| crystal | symmetry | case | theory | remark | result |
|---|---|---|---|---|---|
| ThIrSi3 | I4mm | (100) surface, 6.4 Å film | HSE06 hybrid DFT | - | density of states within about 0.2 eV of the Fermi level 0.439 states/eV per atom |
| AlCrTaC(10-10) | P63mc, hexagonal | 12.9-Å-thick slab | AM05 | - | density of states within about 0.2 eV of the Fermi level 0.740 states/eV per atom; spin polarisation near the Fermi level 9.25 %; largest spin moment on one atom 2.934 μB |
| Ga2Fe3 | R-3m, rhombohedral | - | r2SCAN meta-GGA | - | density of states within about 0.2 eV of the Fermi level 0.586 states/eV per atom; spin polarisation near the Fermi level -50.88 %; largest spin moment on one atom 2.572 μB |
| Pt2W(001) | Cmcm, orthorhombic | 9.0-Å-thick slab | r2SCAN+SOC | - | density of states within about 0.2 eV of the Fermi level 0.691 states/eV per atom |
| Zn2CoMn(100) | I4/mmm, tetragonal | 7.3-Å-thick slab | SOGGA | - | density of states within about 0.2 eV of the Fermi level 0.477 states/eV per atom; spin polarisation near the Fermi level -32.26 %; largest spin moment on one atom 3.696 μB |
| Ni5Co | P4/mmm, tetragonal | - | HSE06 hybrid DFT | - | density of states within about 0.2 eV of the Fermi level 0.436 states/eV per atom; spin polarisation near the Fermi level -54.38 %; largest spin moment on one atom 2.129 μB |
| CaCu9Cd2 | - | (100) film, about 8 Å thick, with Ag for the outermost Cd | r2SCAN meta-GGA | - | density of states within about 0.2 eV of the Fermi level 0.378 states/eV per atom |
| Co3NiCu2 | P-6m2 | (11-20) surface, 4.9 Å film | HSE06 hybrid DFT | doubtful: the cells may be in different spin or electronic states, so their differences needn't come from the stated change | density of states within about 0.2 eV of the Fermi level 0.279 states/eV per atom; spin polarisation near the Fermi level 12.31 % |